{"formula": "amorphous multicomponent oxide with In, Ga and Zn cations in a mole ratio of 2:1:3", "case": "Zn atom (bonded to 3 O at 1.86 to 2.01 Å), non-defective cell, melt-quench realization 3", "xc": "LAK on r2SCAN geometries", "remark": "such values missed their lab check; a learned potential made the glass", "⁶⁷Zn quadrupolar coupling constant C_Q [MHz]": 46.6}